Calculated properties

[one-shot HSE06 on r²SCAN+rVV10 orbitals and geometries] isolated slab with 6 metal-atom layers built from bulk antipolar Pbca Hf0.5Zr0.5O2 in the (010) orientation, 10.0 x 5.2 x 5.1 Å reference cell for hkl, interleaved Hf and Zr planes, top and bottom surfaces each with 2 HF adsorbed per 51 Å² cell (remark: not checked against measurements): surface energy per unit area (mean of both faces, relative to the crystal and free HF at 0 K) = 0.10 J/m², energy with respect to the bulk monoclinic (P21/c) phase and isolated HF at 0 K = 81.4 meV per cation, parent bulk phase energy with the monoclinic (P21/c) bulk set to zero = 54.8 meV per cation
[r²SCAN+rVV10] free-standing HfO2 slab (parent phase: non-polar orthorhombic Pbcn, orientation: (111), cation layers: 5), clean surfaces, biaxial strain ε = -3%, indices of the 4.9 × 5.7 × 5.2 Å bulk cell (remark: not checked against measurements; it may have no barrier to the lower form; only metastable): surface energy per unit area (mean of both faces, relative to the equally strained crystal) = 1.61 J/m², excess energy over the strain-free bulk monoclinic polymorph (P21/c) = 639.9 meV per cation, ΔE above the lowest-energy configuration found for the same film = 68 meV per cation, absolute vacuum-level difference between the two surfaces = 0.74 eV
[one-shot HSE06 on r²SCAN+rVV10 orbitals and geometries] free-standing α-PbO2-type (Pbcn) TiO2(100) slab with 6 cation layers, orientation given for a 4.5 × 5.5 × 4.9 Å bulk cell, each surface carrying 1 adsorbed HF per 27 Å² (remark: not checked against measurements): surface energy per unit area (mean of both faces, relative to the crystal and free HF at 0 K) = 0.22 J/m², E_ads per HF on the clean slab (negative if exothermic) = -1.785 eV
[PBEsol on r²SCAN+rVV10 geometries] a free-standing (001) film of 6 cation layers cut from α-PbO2-type (Pbcn) GeO2, indexed on a 4.3 × 5.3 × 4.8 Å cell, 2×1 cell, with 2 HF taken up on each face per 46 Å² cell (remark: not checked against measurements): surface energy per unit area (mean of both faces, relative to the crystal and free HF at 0 K) = 0.25 J/m², excess energy over bulk rutile (space group P42/mnm) and isolated HF at 0 K = 157.3 meV per cation, ΔE_bulk of the parent crystal vs. rutile (P42/mnm) = 98.0 meV per cation, E_ads per HF on the clean slab (negative if exothermic) = -1.402 eV
[r²SCAN+rVV10 on rescaled PBEsol geometries] cubic W in #229, (734) facet, vicinal to (211), no surface reconstruction (remark: not checked against measurements): surface energy per unit area = 4.16 J/m² [measured: W (Im-3m): mean surface energy = 2.9 J/m² (crystal-vapour)]
[r²SCAN+rVV10] freestanding ZrO2 membrane with (110) faces and 8 cation layers, derived from the polar oIII polymorph (Pca2_1), P ∥ c, 3 × (O → 2 F) per face, 37 Å² cell (remark: not checked against measurements; it may have no barrier to the lower form; only metastable): surface energy per unit area (mean of both faces, relative to the crystal and free HF and H2O at 0 K) = -0.98 J/m², total energy referenced to the monoclinic (P21/c) bulk crystal and isolated HF and H2O at T = 0 K = -249.5 meV per cation, ΔE above the lowest-energy configuration found for the same film = 19 meV per cation, absolute vacuum-level difference between the two surfaces = 0.00 eV